DFT results

Br substituting for I (2-fold site) in Cd3SbClI2 in Pm (1 in 8) was studied in optB88-vdW, where its calculated width of the largest electronic gap close to E$_{F}$ equals 0.642 eV and its calculated energy gap between occupied and unoccupied states equals 0.642 eV. ordered Mg$_{0.5}$Cd$_{0.5}$S in Pmmn, No. 59 was studied in TASK, where its calculated width of the largest electronic gap close to E$_{F}$ equals 2.595 eV and its calculated energy gap between occupied and unoccupied states equals 2.595 eV. Measurements on undoped Sc2S3 (Fddd) find a band gap of 2.78 eV. Within hybrid DFT (HSE06), Te$_{S}$ (site 1 of 2) in scandium sulfide (Sc$_{2}$S$_{3}$) in C2/c, No. 15 (1 in 30) is found to have a calculated width of the largest electronic gap close to E$_{F}$ of 1.508 eV and a calculated energy gap between occupied and unoccupied states of 1.508 eV. Within RS-DDH, K2NiF4-type Ca2SiO4 in I4/mmm is found to have a calculated width of the largest electronic gap close to E$_{F}$ of 7.216 eV and a calculated energy gap between occupied and unoccupied states of 7.216 eV. Kr$_{i}^{0}$ in strontium iron oxide (Sr$_{2}$FeO$_{3}$) in Immm, No. 71 (30-atom cell) was studied in B3LYP (remark: doubtful: the cells may be in different spin or electronic states, so their differences needn't come from the stated change), where its calculated width of the largest electronic gap close to E$_{F}$ equals 1.772 eV, its calculated energy gap between occupied and unoccupied states equals 1.772 eV and its net μ$_{spin}$ per cell equals 18 μ_B. Within hybrid DFT (HSE06), a neutral Au-on-K antisite in Cs3KAu2P2 in Pm (32-atom cell) is found to have a calculated width of the largest electronic gap close to E$_{F}$ of 0.833 eV and a calculated energy gap between occupied and unoccupied states of 0.287 eV. beta-KP$_{2}$BiSe$_{6}$ was studied in DFT (r2SCAN), where its calculated width of the largest electronic gap close to E$_{F}$ equals 2.110 eV and its calculated energy gap between occupied and unoccupied states equals 2.110 eV. V$_{Zn}^{0}$ (site 8 of 8) in ordered ZnS$_{0.125}$Se$_{0.875}$ in P3m1, No. 156 (48-atom cell) was studied in hybrid DFT (HSE06) (remark: doubtful: the run may have ended in a false, metastable or unconverged electronic or spin state), where its calculated width of the largest electronic gap close to E$_{F}$ equals 2.167 eV and its calculated energy gap between occupied and unoccupied states equals 0.000 eV.